DFT results

At the r²SCAN+D3(BJ) level, 1T-PtS<sub>2</sub> shows a shear modulus (Hill average) of 36.77 GPa, a Young's modulus (Hill average) of 89.09 GPa, an elastic constant C11 of 215.9 GPa, an elastic constant C12 of 64.60 GPa and an elastic constant C13 of 27.53 GPa.
At the hybrid DFT (HSE06) level, NiSr<sub>2</sub>TeO<sub>6</sub> (No. 71) (ferromagnetic alignment) shows a magnetic moment of 0.20 μB per atom.
According to HSE06@PBE, BeSiN<sub>2</sub> (No. 156) has a theoretical smallest direct gap of 5.458 eV.
According to DFT-PBEsol, Cu<sub>7</sub>Hg<sub>3</sub> (No. 12) has a formation energy of 0.11 eV per atom.
According to evGW0@PBEsol, La2ZnPtO6 (R-3) has a theoretical smallest direct gap of 3.476 eV.
According to hybrid DFT (HSE06), AgPt<sub>2</sub>Mg<sub>4</sub> (No. 166) has a density of states within about 0.2 eV of the Fermi level of 0.279 states/eV per atom.
At the DFT (r2SCAN) level, ordered Hf<sub>0.75</sub>Zr<sub>0.25</sub>O<sub>2</sub> (No. 115) shows a volume of 11.0 Å³ per atom.
At the PET-OMat-S (machine-learned potential) level, Ga<sub>5</sub>InHg<sub>2</sub>Sr<sub>2</sub> (No. 5) shows a volume of 24.5 Å³ per atom.
According to DFT-PBEsol, Au$_{2}$ZnSnS$_{4}$ (I$\bar{4}$2m) has a volume of 22.2 Å³ per atom.
According to DFT-PBEsol, Ni<sub>2</sub>Fe<sub>7</sub> (No. 164) has a formation energy of 0.06 eV per atom.
At the hybrid DFT (HSE06) level, Zn<sub>4</sub>HgS<sub>2</sub>Se<sub>3</sub> (No. 160) ((10-10)-plane biaxial strain: -2.4%) shows a theoretical band gap of 1.87 eV.
According to DFT (r2SCAN), AlCuCo (No. 107) (uniaxial strain ∥ [100]: +1.5%) has a density of states within about 0.2 eV of the Fermi level of 0.425 states/eV per atom and a mean Fermi velocity of 4.414 10⁵ m/s.